Computed values

Crystal; Space group; Case; Method; Result
Au₂BaSi₂Y; P-3m1; -; GGA-PBEsol; phonon-limited resistivity at 300 K 72.8 μΩ cm
Sb₅Sn₃; R-3m; -; r²SCAN; formation energy 0.02 eV per atom
Fe₄Ru₂Si₃Ti₃; I4/mmm; temperature: 300; r²SCAN; "share of the heat-carrying phonons' scattering that is by four-phonon collisions at 300 K by the Boltzmann equation in r2SCAN 5 %; free path beyond which half of the heat is carried at 300 K by the Boltzmann equation in r2SCAN 37.4 nm"
Ac₄Bi₃Po; I4/mmm; -; r²SCAN+rVV10; "density 9.01 g/cm³; energy above competing phases 2 meV/atom; cohesive energy 4.54 eV/atom; states at Fermi level 0.28 per eV per atom"